A surface Al atom (bonded to 6 Ru and 4 Al, and to C of the adsorbate; level with the adsorbate-free surface's top heavy atom) beside reacted Pt(MeCp)Me3 (split into C8H12Pt (on Al and Ru), CH3 (on Al and Ru) and H (on Ru)) on pristine RuAl (110) facet (at a coverage of 1.00/nm²) was studied in PBEsol ΔSCF on r²SCAN+rVV10 geometries (remark: its lab check passed, but had no case like this; its calibration, in a metal, may not carry over; other products may be lower), where its aluminum 2p3/2 electron binding energy below the Fermi level after calibration against a single experimental peak equals 72.25 eV.
A surface Al atom (bonded to 6 Ni and 3 Al, and to Cl of the adsorbate; 0.2 Å above the adsorbate-free surface's top heavy atom) beside reacted GaCl3 (split into Cl2Ga (on Al and Ni) and Cl (on Al and Ni)) on pristine NiAl (110) facet (at a coverage of 1.08/nm²) was studied in r²SCAN ΔSCF on r²SCAN+rVV10 geometries (remark: its lab check passed, but had no case like this; its calibration, in a metal, may not carry over; other products may be lower), where its aluminum 2p3/2 electron binding energy below the Fermi level after calibration against a single experimental peak equals 72.94 eV.